DFT results

| Compound | System | Theory | Remark | Energy to desorb the gaseous product [eV] |
|---|---|---|---|---|
| α-cristobalite SiO₂(101) with 4.9 Q3 silanols per nm² | etch step (*O)2(*S)SiF + HF(g) + HF(g) → (*O)(*S)SiF2 + *OH + HF(g) (HF breaking the Si-O back bond, with a second HF as the proton's relay; S in place of one of the site's O neighbours), surface unit cell of 1.63 nm² | ωB97M-V//r²SCAN+rVV10 | not checked against measurements; a better way to the gas may need less | 0.56 |